{"formula": "Pt2Si", "sg": "I4/mmm", "case": "Bi substituting for Pt, 1 in 32", "xc": "rev-vdW-DF2", "electronic DOS in a window of about ±0.4 eV centered on the Fermi energy [states/eV per atom]": 0.330}
{"formula": "Ga19Sn2P15Sb6", "sg": "Cm", "case": "close pair", "xc": "DFT-HSE06", "calculated gap between the highest occupied and lowest unoccupied levels [eV]": 0.000}
{"formula": "cubic SrPdAg₄", "sg": "F4̄3m", "case": "neutral vacancy on the Sr sublattice (VSr), 24 atoms per supercell", "xc": "SOGGA", "electronic DOS in a window of about ±0.4 eV centered on the Fermi energy [states/eV per atom]": 0.301}
{"formula": "trigonal InGa₃N₂As₂(112̄0) surface", "sg": "P3m1", "case": "9.1-Å-thick slab", "xc": "DFT-HSE06", "E_vac − E_CBM [eV]": 4.27}
{"formula": "triclinic Sc₆GeAs₂Te₃", "sg": "P1̄", "case": "neutral vacancy on the Te sublattice (VTe) (site 1 of 2), 36 atoms per supercell", "xc": "DFT-PBEsol", "electronic DOS in a window of about ±0.4 eV centered on the Fermi energy [states/eV per atom]": 0.440}
{"formula": "hexagonal Sc₂HfZn₆", "sg": "P6/mmm", "xc": "DFT-HSE06", "remark": "doubtful: it includes the strain energy of another functional's geometry", "enthalpy of formation [eV atom⁻¹]": -0.31}
{"formula": "HfZrCuSi4", "sg": "Cmcm", "case": "(001) surface, 5.5 Å film", "xc": "DFT-r2SCAN", "electronic DOS in a window of about ±0.2 eV centered on the Fermi energy [states/eV per atom]": 0.514}
{"formula": "orthorhombic Rh₃Ni", "sg": "Fmmm", "xc": "DFT-PBEsol", "remark": "doubtful: it relaxed to a cell whose proportions differ from the given one's by over 8%", "polycrystalline transverse sound velocity [km/s]": 3.436, "θ_D^el [K]": 487.0}
{"formula": "L12 TaRh3", "sg": "Pm-3m", "case": "(111) surface, 13.3 Å film", "xc": "r²SCAN+SOC", "electronic DOS in a window of about ±0.2 eV centered on the Fermi energy [states/eV per atom]": 0.756}
{"formula": "hexagonal Rb₂Ag₂SeTe", "sg": "P6̄m2", "case": "neutral Ag antisite on the Te site (AgTe), 24 atoms per supercell", "xc": "AM05", "remark": "doubtful", "net spin magnetic moment per cell [μB]": 0.331, "largest local magnetic moment (spin contribution) [μB]": 0.064}
{"formula": "rhombohedral aluminum sulfide", "sg": "R3̄c", "xc": "DFT-r2SCAN", "incompressibility [GPa]": 107}
{"formula": "tetragonal FeAl₂B₂", "sg": "P4/mbm", "case": "neutral B antisite on the Fe site (BFe), 40-atom host supercell, chemical potentials taken from the elemental phases", "xc": "vdW-DF2", "remark": "doubtful: it includes the strain energy of another functional's geometry", "E_form [eV]": 3.12}
{"formula": "Pd3In2Sb", "case": "(110) film, about 12 Å thick (on the ordered crystal's own axes), with Tl for the outermost In", "xc": "DFT-HSE06", "electronic DOS in a window of about ±0.2 eV centered on the Fermi energy [states/eV per atom]": 0.362}
{"formula": "α-Ga2O3", "sg": "R-3c", "case": "Cr substituting for Ga, 1 in 16", "xc": "r²SCANh", "calculated largest energy gap near the Fermi level [eV]": 3.806, "calculated gap between the highest occupied and lowest unoccupied levels [eV]": 3.806, "net spin magnetic moment per cell [μB]": 3, "largest local magnetic moment (spin contribution) [μB]": 2.878, "measured": "undoped Ga2O3 (α, corundum, R-3c): band gap 5.1 eV"}
{"formula": "triclinic Ga₄Al₃As₇", "sg": "P1", "case": "neutral Al antisite on the Ga site (AlGa) (site 1 of 2), 42-atom host supercell, chemical potentials taken from the elemental phases", "xc": "rev-vdW-DF2", "remark": "doubtful: it includes the strain energy of another functional's geometry", "E_form [eV]": -0.45}
{"formula": "tetragonal CaPd₄P₂", "sg": "P4₂/mnm", "xc": "r²SCAN-L", "calculated band gap E_g [eV]": 0.00}
{"formula": "Mg4RhCu3", "sg": "P4/mmm", "case": "neutral Mg-on-Cu antisite (site 3 of 3), 32-atom cell, from the pure elements", "xc": "vdW-DF2", "remark": "doubtful: it includes the strain energy of another functional's geometry", "E_form [eV]": 1.11}
{"formula": "tetragonal Zr₂MoGe₂(101) surface", "sg": "P4/mbm", "case": "9.9-Å-thick slab", "xc": "DFT-HSE06", "electronic DOS in a window of about ±0.2 eV centered on the Fermi energy [states/eV per atom]": 0.427}
{"formula": "trigonal CaMnF₆", "sg": "P312", "case": "La-for-Ca substitution (LaCa), 1 out of 6", "xc": "vdW-DF", "remark": "doubtful: it includes the strain energy of another functional's geometry", "ΔE_sub [eV]": -1.64}
{"formula": "monoclinic CuAgCdI₄", "sg": "C2", "xc": "PET-OMat-S (machine-learned potential)", "volume per atom [A^3/atom]": 37.2}
{"formula": "monoclinic SrW₂O₆(010) surface", "sg": "C2/m", "case": "13.2-Å-thick slab", "xc": "DFT-HSE06", "IP [eV]": 6.73}
{"formula": "Sn₂GeS₂Se₄", "case": "Bi-for-Sn substitution (BiSn) in a sheet, Bi doping level: 7.14%", "xc": "DFT-r2SCAN", "IP [eV]": 6.23}
{"formula": "trigonal germanium nitride", "sg": "P31c", "case": "Co-for-Ge substitution (CoGe) (site 1 of 2), 1 out of 12", "xc": "MACE-MPA-0 (machine-learned potential)", "ΔE_sub [eV]": 3.06}
{"formula": "Sn2Si3Ge2C", "sg": "Pm", "xc": "DFT-r2SCAN", "D_calc [g/cm3]": 4.690, "average nearest-neighbor distance [Å]": 2.218, "lattice parameter a [Å]": 6.765, "b [Å]": 3.923, "length of lattice vector c [Å]": 6.825, "β (conventional cell) [degrees]": 110.5}
{"formula": "Mg2MnI6", "sg": "P-31m", "case": "sheet, 2 layers", "xc": "rVV10", "IP [eV]": 5.81}
{"formula": "Sc5TiAs6", "sg": "C2/m", "case": "(010) surface, 5.7 Å film", "xc": "DFT-PBEsol", "work function φ [eV]": 3.92}
{"formula": "InAl4P4As", "sg": "R3m", "case": "(11-20) surface, 5.9 Å film", "xc": "DFT-r2SCAN", "E_vac − E_CBM [eV]": 4.90}
{"formula": "WO3", "sg": "Pm-3m", "case": "Cu substituting for W, 12.5% Cu", "xc": "PBEsol+DMFT", "remark": "doubtful: the result may have an error that comes from the set-up or the analysis", "largest persistent d-electron local moment in the paramagnet [μB]": 0.022, "largest instantaneous d-shell magnetic moment [μB]": 0.719}
{"formula": "tetragonal MgZr₂As₂", "sg": "P4/mbm", "case": "W-for-Zr substitution (WZr), 1 out of 12", "xc": "DFT-r2SCAN", "lattice parameter a [Å]": 7.326, "length of lattice vector c [Å]": 3.565, "average bond length at the dopant site (13 nearest neighbors) [Å]": 3.036, "relative variation of the volume per atom [%]": -1.616}
{"formula": "Ga6AlSb7", "sg": "P1", "case": "neutral Ga-on-Sb antisite (site 2 of 7), 28-atom cell, from the pure elements", "xc": "OFR2", "remark": "doubtful: it includes the strain energy of another functional's geometry", "E_form [eV]": 1.40}
{"formula": "tetragonal Cs₂TeCl₄I₂", "sg": "I4/mmm", "xc": "DFT-HSE06", "conduction-band effective mass [m_e]": 0.50}
{"formula": "tetragonal LuCu₂O₄", "sg": "I4₁/a", "xc": "vdW-DF2", "electronic DOS in a window of about ±0.4 eV centered on the Fermi energy [states/eV per atom]": 0.378, "spin polarization near E_F [%]": 32.67, "largest local magnetic moment (spin contribution) [μB]": 0.249}